Computed values

Formula & Symmetry & Case & Theory & Result \\
\hline
epsilon-TeI₄ & - & under uniaxial strain of +2.25% in the [001] direction & r²SCAN+D3(BJ) & energy difference ΔE with respect to the unstrained lattice 0.936 meV/atom; applied uniaxial stress (σ > 0 for tension) 0.310 GPa \\
Zn₄SiGe₃O₁₂ & Cm, monoclinic & (010) in-plane biaxial strain of +3% & PBEsol & energy difference ΔE with respect to the unstrained lattice 5.658 meV/atom; average in-plane stress (σxx + σyy)/2 (tensile > 0) 2.231 GPa \\
Ti₂Ag & I4/mmm, tetragonal & +1.5% [100] uniaxial strain, lateral dimensions fixed & EAM (force field) & energy difference ΔE with respect to the unstrained lattice 1.960 meV/atom; applied uniaxial stress (σ > 0 for tension) 2.140 GPa \\
PdCu₈ & I4/mmm, tetragonal & +2.4% [001] uniaxial strain, lateral dimensions fixed & PBEsol & energy difference ΔE with respect to the unstrained lattice 3.793 meV/atom; applied uniaxial stress (σ > 0 for tension) 4.747 GPa \\
LaAg₂O₄ & I4₁/a, tetragonal & (001) in-plane biaxial strain of +1.5% & PET-MAD-S 1.6+D3(BJ) (machine-learned potential) & energy difference ΔE with respect to the unstrained lattice 2.921 meV/atom; average in-plane stress (σxx + σyy)/2 (tensile > 0) 2.302 GPa \\
β-SnSe & - & (001) in-plane biaxial strain of +1.5% & r²SCAN+rVV10 & energy difference ΔE with respect to the unstrained lattice 2.398 meV/atom; average in-plane stress (σxx + σyy)/2 (tensile > 0) 0.934 GPa \\
bcc Nb & - & (110) in-plane biaxial strain of -1.6% & GFN1-xTB (tight binding) & energy difference ΔE with respect to the unstrained lattice 3.864 meV/atom; average in-plane stress (σxx + σyy)/2 (tensile > 0) -2.763 GPa \\
NbPd2 & Immm & +2.4% biaxial strain in the (001) plane, other dimensions held & PET-OMat-S (machine-learned potential) & energy difference ΔE with respect to the unstrained lattice 23.04 meV/atom; average in-plane stress (σxx + σyy)/2 (tensile > 0) 9.035 GPa \\